Relaxed structures from a DFT study of the reaction Al-O + NH3 → Al-NH2 + H-O of one molecule with one Al-O bond in amorphous Al3O3N

They can include metastable forms, forms that only their symmetry keeps from distorting, and reference structures, such as a clean host or a free molecule. Many lattices were held, and may come from another functional. Learned potentials proposed many of the starting structures, and made any amorphous part.

A cell of the film with the gas or its products, at a minimum along the reaction's path (48 Al, 3 H, 17 N and 48 O atoms), relaxed in r2SCAN+rVV10:
116
Lattice="10.8304 -0.0225 -0.1457 -0.0193 10.6242 0.0151 -0.1452 0.0149 10.4436" pbc="T T T"
Al 6.603 0.961 0.033
Al 8.283 7.032 0.034
O 9.456 3.219 0.107
Al 2.155 8.817 0.079
Al 8.997 10.233 0.188
Al 0.51 5.775 0.445
O 3.707 8.037 0.411
O 5.306 10.391 0.404
Al 1.373 1.029 0.478
O 7.515 5.325 0.529
O 9.287 8.491 0.457
O 0.976 7.42 0.624
O 6.827 2.622 0.68
Al 5.933 6.043 0.798
N 6.658 7.759 0.877
O 7.993 0.493 1.363
Al 3.758 0.614 1.397
N 4.364 5.358 1.435
Al 10.743 8.452 1.573
O 1.425 9.485 1.603
O 4.668 2.083 1.748
Al 9.839 3.538 1.881
O 0.132 4.978 2
O 2.139 1.376 2.058
Al 4.057 3.683 2.207
Al 6.571 2.633 2.521
Al 6.78 7.939 2.686
O 9.947 9.715 2.653
O 3.973 9.997 2.704
O 10.638 7.267 2.921
Al 2.478 9 2.936
O 10.745 2.478 2.983
N 8.306 3.455 3.025
O 2.541 3.876 3.045
Al 8.411 10.56 2.96
Al 4.037 6.275 3.059
Al 1.02 5.967 3.247
O 7.915 6.638 3.175
N 2.482 7.186 3.333
Al 1.663 2.412 3.427
O 5.481 3.795 3.352
O 5.396 7.304 3.535
N 6.987 9.535 3.537
O 6.289 1.347 3.808
Al 5.305 10.382 3.816
Al 7.912 4.989 4.021
Al 9.365 7.119 4.078
O 1.543 9.779 4.232
O 9.299 0.699 4.373
Al 9.381 2.503 4.378
Al 10.564 9.928 4.403
N 4.065 5.604 4.865
O 9.381 5.551 4.867
O 1.083 5.649 5.019
Al 5.129 4.165 5.066
N 9.242 8.618 5.078
O 2.097 1.963 5.21
O 6.65 5.204 5.237
Al 2.588 6.579 5.183
Al 5.581 6.682 5.323
Al 7.567 9.307 5.27
N 4.325 10.416 5.434
O 10.535 3.217 5.508
Al 6.519 1.666 5.569
O 7.912 2.754 5.664
Al 2.367 9.627 5.816
O 6.284 8.249 5.901
Al 3.616 1.444 6.12
Al 10.668 5.016 6.113
N 5.056 2.692 6.259
N 7.031 0.088 6.433
O 0.53 9.742 6.392
N 2.732 7.906 6.47
Al 1.026 2.594 6.635
Al 10.067 8.535 6.655
Al 5.486 9.644 6.748
O 5.242 6.364 7.104
N 10.661 6.901 7.199
Al 8.104 3.419 7.289
N 2.877 0.098 7.407
O 9.281 4.671 7.395
O 1.082 4.233 7.468
O 2.721 2.442 7.695
H 2.996 9.756 7.74
H 2.007 0.406 7.824
O 0.305 1.408 7.79
Al 4.077 7.474 7.812
O 9.364 9.674 7.829
Al 8.131 0.319 7.861
Al 1.478 7.503 7.864
O 8.691 2.002 8.213
Al 5.054 3.133 8.225
Al 6.338 5.84 8.344
Al 9.382 6.168 8.26
H 2.602 1.776 8.395
N 4.848 9.088 8.448
N 6.754 4.021 8.465
Al 0.119 10.381 8.492
O 7.766 6.868 8.636
O 2.78 6.712 8.721
Al 2.022 3.819 8.95
O 1.192 8.971 8.873
O 5.271 1.512 8.976
O 3.823 4.126 9.125
Al 4.17 0.108 9.167
Al 10.212 2.145 9.269
O 7.515 10.585 9.474
O 5.17 6.355 9.59
O 1.068 2.616 9.949
N 10.418 0.432 10.045
O 9.648 5.995 9.974
Al 3.451 5.744 10.111
N 2.703 0.17 10.246
Al 7.614 3.781 10.181
O 1.768 5.049 10.228
Al 5.166 8.616 10.351

A cell of the film after the reaction (48 Al, 3 H, 17 N and 48 O atoms), relaxed in r2SCAN+rVV10:
116
Lattice="10.8304 -0.0225 -0.1457 -0.0193 10.6242 0.0151 -0.1452 0.0149 10.4436" pbc="T T T"
Al 6.598 0.963 0.03
Al 8.283 7.033 0.033
O 9.46 3.221 0.107
Al 2.155 8.816 0.08
Al 8.995 10.237 0.191
Al 0.511 5.775 0.446
O 3.708 8.036 0.411
O 5.303 10.392 0.403
Al 1.375 1.027 0.479
O 7.515 5.326 0.529
O 9.287 8.494 0.457
O 0.976 7.42 0.629
O 6.829 2.623 0.676
Al 5.933 6.044 0.797
N 6.658 7.76 0.876
O 7.99 0.494 1.366
Al 3.762 0.61 1.393
N 4.364 5.356 1.434
Al 10.741 8.454 1.574
O 1.423 9.487 1.604
O 4.674 2.079 1.747
Al 9.842 3.538 1.881
O 0.135 4.979 2.002
O 2.143 1.374 2.058
Al 4.062 3.68 2.206
Al 6.574 2.63 2.519
Al 6.778 7.939 2.686
O 9.946 9.717 2.654
O 3.974 9.996 2.705
O 10.635 7.271 2.923
Al 2.477 9.002 2.936
O 10.749 2.478 2.983
N 8.309 3.454 3.024
O 2.549 3.87 3.047
Al 8.409 10.561 2.963
Al 4.035 6.273 3.057
Al 1.016 5.975 3.248
O 7.914 6.638 3.174
O 5.486 3.794 3.35
N 2.481 7.188 3.334
Al 1.668 2.41 3.427
O 5.394 7.303 3.533
N 6.986 9.534 3.538
O 6.291 1.346 3.809
Al 5.304 10.382 3.817
Al 7.912 4.988 4.019
Al 9.362 7.12 4.08
O 1.543 9.781 4.232
O 9.299 0.7 4.375
Al 9.382 2.504 4.377
Al 10.564 9.928 4.404
N 4.065 5.603 4.864
O 9.38 5.551 4.867
O 1.083 5.65 5.018
Al 5.13 4.164 5.063
N 9.239 8.619 5.081
O 2.097 1.962 5.211
O 6.65 5.204 5.236
Al 2.589 6.578 5.183
Al 5.579 6.681 5.322
Al 7.564 9.307 5.272
N 4.322 10.418 5.436
O 10.535 3.219 5.508
Al 6.521 1.667 5.57
O 7.913 2.755 5.664
Al 2.373 9.627 5.814
O 6.279 8.25 5.9
Al 3.616 1.447 6.123
Al 10.668 5.017 6.112
N 5.057 2.692 6.258
N 7.029 0.087 6.435
O 0.531 9.74 6.392
N 2.734 7.905 6.471
Al 1.026 2.594 6.633
Al 10.067 8.535 6.656
Al 5.483 9.644 6.75
O 5.242 6.362 7.103
N 10.661 6.9 7.199
Al 8.106 3.419 7.289
N 2.871 0.095 7.417
O 9.283 4.67 7.396
O 1.085 4.232 7.466
O 2.728 2.439 7.694
H 1.997 0.425 7.808
O 0.308 1.406 7.789
Al 4.079 7.473 7.813
H 2.945 9.749 7.751
O 9.365 9.675 7.83
Al 8.131 0.319 7.861
Al 1.479 7.499 7.863
O 8.695 2.002 8.212
Al 5.055 3.132 8.224
Al 6.339 5.839 8.343
Al 9.383 6.168 8.261
H 2.608 1.779 8.399
N 4.849 9.087 8.449
N 6.756 4.02 8.465
Al 0.12 10.38 8.494
O 7.767 6.868 8.635
O 2.781 6.709 8.72
Al 2.022 3.819 8.949
O 1.192 8.967 8.873
O 5.266 1.51 8.973
O 3.823 4.125 9.126
Al 4.162 0.105 9.158
Al 10.213 2.145 9.27
O 7.515 10.589 9.475
O 5.17 6.353 9.589
O 1.071 2.613 9.946
N 10.417 0.433 10.046
O 9.649 5.997 9.975
Al 3.452 5.74 10.11
N 2.702 0.166 10.246
Al 7.617 3.783 10.181
O 1.767 5.048 10.228
Al 5.166 8.619 10.351

A cell of the film with the gas or its products, at a minimum along the reaction's path (48 Al, 3 H, 17 N and 48 O atoms), relaxed in r2SCAN+rVV10:
116
Lattice="10.8523 -0.1464 0.0521 -0.1467 10.4098 0.0056 0.0527 0.005 10.5906" pbc="T T T"
Al 7.636 1.57 0.066
O 4.042 1.167 0.179
N 0.226 4.361 0.183
Al 2.399 0.415 0.377
O 9.159 2.337 0.467
O 5.599 9.642 0.639
N 0.822 1.243 0.801
Al 1.943 4.644 0.782
N 4.802 6.634 0.839
Al 3.152 7.566 0.852
Al 10.153 -0.088 1.049
Al 0.6 7.276 1.112
O 5.248 3.561 1.447
N 9.834 6.227 1.358
O 7.697 8.122 1.374
N 2.972 9.43 1.632
O 7.078 1.725 1.766
N 2.037 6.319 1.819
Al 6.188 7.338 1.837
N -0.064 8.908 1.819
Al 4.919 5.183 2.008
H 3.662 1.453 2.131
Al 10.173 4.507 2.166
Al 9.208 7.706 2.191
Al 8.756 2.218 2.261
O 1.974 3.682 2.272
Al 4.782 9.771 2.268
Al 1.026 2.201 2.409
O 8.429 4.002 2.375
O 9.207 0.391 2.472
O 6.5 5.82 2.596
H 3.28 2.916 2.728
Al 5.767 2.291 2.823
O 10.354 2.721 2.809
N 3.863 2.082 2.906
Al 1.479 9.526 2.87
O 5.495 8.357 3.091
O 1.474 0.874 3.416
O 3.865 5.105 3.445
O 5.524 0.488 3.502
Al 2.008 5.407 3.529
Al 7.453 4.763 3.594
O 0.222 5.031 3.671
H 3.542 1.67 3.777
O 8.649 8.114 3.847
Al 8.739 9.882 3.938
N 6.175 3.512 4.237
O 8.784 5.378 4.627
O 7.784 0.547 4.745
N 1.612 9.154 4.656
Al 4.499 4.133 4.788
Al 5.649 7.976 4.8
O 8.696 2.914 5.039
Al 10.076 4.091 5.035
Al 0.923 0.533 5.08
O 6.722 6.661 5.105
O 9.966 10.242 5.121
O 3.333 2.97 5.241
Al 6.01 0.407 5.275
Al 8.597 6.985 5.3
N 1.941 6.041 5.4
O 4.026 7.868 5.361
O 0.162 2.254 5.505
Al 9.231 1.323 5.606
Al 1.067 7.706 5.672
Al 7.123 3.138 5.823
Al 3.075 9.317 5.81
O 4.179 0.405 5.941
O 6.213 9.188 5.943
O 4.744 5.205 6.149
O 10.192 7.535 6.091
Al 3.525 6.492 6.402
O 6.368 1.695 6.494
Al 3.127 1.961 6.607
O 1.78 0.721 6.708
Al 6.351 5.894 6.707
N 10.429 4.364 6.912
Al 1.382 5.02 6.886
O 8.146 6.747 7.087
N 7.273 4.347 7.165
N 2.106 8.414 7.202
O 9.169 1.483 7.335
Al 0.083 2.688 7.284
O 1.927 3.355 7.454
O 5.427 7.173 7.598
Al 8.958 5.204 7.731
Al 6.486 8.734 7.729
Al 9.522 7.94 7.764
O 8.226 9.238 7.772
O 4.185 2.485 8.015
N 2.729 5.798 8.033
Al 1.403 9.933 8.018
Al 5.7 1.524 8.092
O 10.593 9.354 8.368
Al 9.421 0.171 8.51
Al 3.413 4.138 8.498
O 5.485 10.188 8.486
Al 2.438 7.457 8.733
O 0.116 1.79 8.823
O 9.997 6.533 8.808
Al 6.86 4.063 8.937
O 5.331 4.969 9.162
O 2.529 10.207 9.344
O 8.424 4.705 9.469
Al 5.297 6.785 9.508
O 6.719 7.92 9.457
N 6.403 2.378 9.584
O 3.946 8.083 9.6
Al 4.372 9.869 9.848
N 8.71 -0.029 10.281
O 3.206 3.823 10.268
Al 9.826 5.473 10.251
O 1.622 7.585 10.269
Al 10.851 2.443 10.409
Al 4.755 2.822 10.544
Al 7.286 9.11 10.585

A cell of the film after the reaction (48 Al, 3 H, 17 N and 48 O atoms), relaxed in r2SCAN+rVV10:
116
Lattice="10.8523 -0.1464 0.0521 -0.1467 10.4098 0.0056 0.0527 0.005 10.5906" pbc="T T T"
Al 7.646 1.55 0.093
O 4.07 1.141 0.209
N 0.267 4.305 0.169
Al 2.437 0.419 0.408
O 9.169 2.301 0.536
O 5.569 9.585 0.614
N 0.848 1.245 0.813
Al 1.955 4.614 0.802
N 4.807 6.669 0.836
Al 3.148 7.541 0.792
Al 10.153 -0.092 1.03
Al 0.6 7.255 1.037
N 9.832 6.202 1.247
O 7.69 8.118 1.348
O 5.217 3.502 1.468
N 2.946 9.378 1.597
O 7.062 1.709 1.788
Al 5.028 5.164 1.845
N 2.031 6.304 1.782
Al 6.177 7.382 1.842
N -0.058 8.88 1.752
Al 10.134 4.481 2.07
Al 9.215 7.67 2.113
Al 4.724 9.791 2.223
Al 8.741 2.192 2.322
O 1.967 3.711 2.342
Al 1.041 2.178 2.442
O 8.42 3.99 2.355
O 9.219 0.37 2.468
O 6.516 5.832 2.559
Al 5.708 2.268 2.844
O 10.367 2.716 2.839
Al 1.475 9.483 2.845
H 3.269 2.912 2.878
O 5.473 8.385 3.089
O 1.504 0.833 3.433
O 3.94 5.203 3.391
Al 1.869 5.39 3.446
O 5.457 0.488 3.458
N 3.96 2.464 3.47
Al 7.427 4.745 3.566
O 0.112 5.093 3.584
H 4.106 6.067 3.821
O 8.675 8.058 3.773
H 3.52 1.663 3.905
Al 8.701 9.821 3.889
N 6.231 3.5 4.239
O 8.72 5.343 4.63
N 1.594 9.071 4.628
O 7.745 0.482 4.709
Al 4.42 3.879 4.737
Al 5.655 8.03 4.805
Al 10.009 4.099 4.941
O 8.734 2.82 4.966
Al 0.894 0.396 5.088
O 6.763 6.755 5.08
O 9.924 10.131 5.08
Al 5.961 0.434 5.232
N 1.989 5.981 5.261
Al 8.616 6.976 5.26
O 4.016 7.833 5.304
Al 9.23 1.227 5.574
O 0.187 2.045 5.587
Al 1.086 7.594 5.639
O 2.955 3.379 5.698
Al 7.168 3.108 5.789
Al 3.042 9.296 5.795
O 4.099 0.467 5.855
O 4.829 5.202 5.909
O 10.211 7.487 6.043
O 6.117 9.242 5.967
Al 3.579 6.399 6.338
O 6.302 1.711 6.458
Al 1.601 4.639 6.561
Al 6.388 5.852 6.626
O 1.804 0.511 6.721
Al 3.002 1.881 6.686
N 10.514 4.277 6.756
N 7.32 4.313 7.124
O 8.185 6.693 7.051
N 2.137 8.268 7.179
O 9.065 1.438 7.29
Al 10.787 2.456 7.363
Al 9.058 5.147 7.629
O 5.446 7.103 7.553
O 1.724 3.09 7.736
Al 9.522 7.895 7.718
Al 6.474 8.719 7.707
O 8.224 9.202 7.726
N 2.781 5.576 7.895
Al 5.696 1.508 8.083
O 4.127 2.406 8.057
Al 1.418 9.75 8.052
O 10.58 9.287 8.361
Al 9.411 0.145 8.506
Al 3.128 3.898 8.549
O 5.45 10.168 8.458
O 10.055 6.477 8.722
Al 2.461 7.227 8.653
O 10.748 1.535 8.913
Al 6.981 4.024 8.918
O 8.626 4.523 9.352
O 5.621 5.009 9.373
O 6.724 7.94 9.415
O 2.522 10.165 9.368
Al 5.366 6.758 9.493
O 3.937 7.993 9.534
N 6.435 2.344 9.565
Al 4.347 9.801 9.811
Al 9.915 5.423 10.152
O 1.634 7.45 10.179
N 8.696 -0.048 10.277
O 3.243 3.808 10.316
Al 10.83 2.395 10.417
Al 4.803 2.779 10.533
Al 7.271 9.106 10.565
